When aqueous silicon–oxygen bond hydrolysis facilitated by 1,2-diaminoethane in the Si(CH$_{3}$)(OH)$_{2}$–OSiH$_{3}$ cluster representing a low-κ organosilicate (associative pathway, 3 additional explicit waters, etchant concentration 1 mol/L) is calculated with ωB97M-V/C-PCM//B3LYP-D4 (remark: this method missed its lab check; the change with temperature is unreliable), the log₁₀(k$_{TST}$/s⁻¹) per bond (80 °C, [etchant] = 1 M) is 2.2.
We ran ωB97M-V/C-PCM//B3LYP-D4 on the aqueous cleavage of the Si-N bond of Si(CH3)2(NH2)-NHSiH3 (a cluster model of SiCN) by OH⁻ (3 further explicit waters, etchant at 1 mol/L, associative path) (remark: this method missed its lab check; the change with temperature is unreliable; ωB97M-V's Si-N barriers are far below those from measured etch rates) and found that its log₁₀(k$_{TST}$/s⁻¹) per bond (80 °C, [etchant] = 1 M) is -2.6.
When the aqueous cleavage of the Si-Si bond of Si(OH)3-SiH2BH3⁻ (a cluster model of boron-doped silicon) by HF (associative pathway, 3 additional explicit waters, etchant concentration 1 mol/L) is calculated with r²SCAN-D4/SMD//B3LYP-D4 (remark: this method missed its lab check; the change with temperature is unreliable), the log₁₀(k$_{TST}$/s⁻¹) per bond (80 °C, [etchant] = 1 M) is -12.4.
When the aqueous oxidation of the Si-H bond of Si(OSiH3)3-H (a cluster model of silicon's native oxide) by peracetic acid (3 further explicit waters, etchant at 1 mol/L, multistep oxidation) is calculated with LC-ωPBE-D3(BJ)/SMD//B3LYP-D4 (remark: this method missed its lab check; the change with temperature is unreliable), the log₁₀(k$_{TST}$/s⁻¹) per bond (80 °C, [etchant] = 1 M) is -7.7.
When aqueous silicon–oxygen bond hydrolysis facilitated by 1,2-diaminoethane in the Si(CH$_{3}$)$_{3}$–OSiH$_{3}$ cluster representing a low-κ organosilicate (associative pathway, 3 additional explicit waters, etchant concentration 1 mol/L) is calculated with LC-ωPBE-D3(BJ)/SMD//B3LYP-D4 (remark: this method missed its lab check; the change with temperature is unreliable), the log₁₀(k$_{TST}$/s⁻¹) per bond (80 °C, [etchant] = 1 M) is -1.8.
We ran r²SCAN-D4/SMD//B3LYP-D4 on the aqueous cleavage of the Si-O bond of SiH2(SiH3)-OH (a cluster model of silicon) by H3PO4 (3 further explicit waters, etchant at 1 mol/L, associative path) (remark: this method missed its lab check; the change with temperature is unreliable) and found that its log₁₀(k$_{TST}$/s⁻¹) per bond (80 °C, [etchant] = 1 M) is 4.1 and its log₁₀(k$_{TST}$/s⁻¹) per bond (160 °C, [etchant] = 1 M) is 4.1.
When the aqueous oxidation of the Si-H bond of Si(SiH3)(NH2)(OH)-H (a cluster model of silicon with nitrogen) by HO2⁻ (3 further explicit waters, etchant at 1 mol/L, multistep oxidation) is calculated with r²SCAN-D4/SMD//B3LYP-D4 (remark: this method missed its lab check; the change with temperature is unreliable; probably overstates the barrier, as another protonated group would leave first), the log₁₀(k$_{TST}$/s⁻¹) per bond (80 °C, [etchant] = 1 M) is 7.9.
When aqueous-phase scission of the scandium–oxygen bond in Sc(OH)F(H$_{2}$O)-OSc(OH)$_{2}$(H$_{2}$O) (a molecular model for Sc$_{2}$O$_{3}$) by the HF$_{2}$⁻ ion (1 M etchant, 3 more waters treated explicitly, bond from the metal to the incoming group forms first) is calculated with LC-ωPBE-D3(BJ)/SMD//B3LYP-D4 (remark: this method missed its lab check; the change with temperature is unreliable; the metal has fewer neighbors than in many solids, so may react far more easily than its film; the metal may hold too few waters; ωB97M-V's barriers on metals are below measured ones; forms with a further bridge, which can be much lower, were left out), the log₁₀(k$_{TST}$/s⁻¹) per bond (80 °C, [etchant] = 1 M) is 5.0.
When HF-induced splitting of In(OH)$_{2}$(H$_{2}$O)-PH$_{2}$ (InP model cluster) at its In–P bond under aqueous conditions (1 M etchant, 3 more waters treated explicitly, bond from the metal to the incoming group forms first) is calculated with LC-ωPBE-D3(BJ)/SMD//B3LYP-D4 (remark: this method missed its lab check; the change with temperature is unreliable; the metal has fewer neighbors than in many solids, so may react far more easily than its film; the metal may hold too few waters; ωB97M-V's barriers on metals are below measured ones), the log₁₀(k$_{TST}$/s⁻¹) per bond (80 °C, [etchant] = 1 M) is 3.2.
We ran LC-ωPBE-D3(BJ)/SMD//B3LYP-D4 on the Si-N cleavage reaction in silicon nitride wet etching by aqueous NH$_{2}$O⁻ (model cluster Si(NH$_{2}$)$_{3}$-N(SiH$_{3}$)$_{2}$) (associative pathway, 3 additional explicit waters, etchant concentration 1 mol/L) (remark: this method missed its lab check; the change with temperature is unreliable; ωB97M-V's Si-N barriers are far below those from measured etch rates) and found that its log₁₀(k$_{TST}$/s⁻¹) per bond (80 °C, [etchant] = 1 M) is -3.1.
When the aqueous cleavage of the Si-O bond of Si(OSiH3)2(CH3)-OSiH3 (a cluster model of a low-k organosilicate) by HO2⁻ (keeping its O-O bond) (associative pathway, 3 additional explicit waters, etchant concentration 1 mol/L) is calculated with PBE0-D3(BJ)/SMD//B3LYP-D4 (remark: this method missed its lab check; the change with temperature is unreliable), the log₁₀(k$_{TST}$/s⁻¹) per bond (80 °C, [etchant] = 1 M) is 2.2.
When Si-Si dimer bond cleavage by aqueous OH⁻ at SiF-Si in the H-terminated nine-atom Si(100) cage cluster model of silicon (associative pathway, 3 additional explicit waters, etchant concentration 1 mol/L) is calculated with LC-ωPBE-D3(BJ)/SMD//B3LYP-D4 (remark: this method missed its lab check; the change with temperature is unreliable), the log₁₀(k$_{TST}$/s⁻¹) per bond (80 °C, [etchant] = 1 M) is 5.0.